| crystal | system | method | remark | E_seg relative to a substitutional site in bulk Mo (negative if bound) [eV] |
|---|---|---|---|---|
| Hf at the Σ11 (332)[1-10] STGB in bcc Mo | solute on the Mo site 0.7 Å away from the interface plane, boundary area of 0.93 nm² per solute atom | r2SCAN | this method missed its lab check | 0.79 |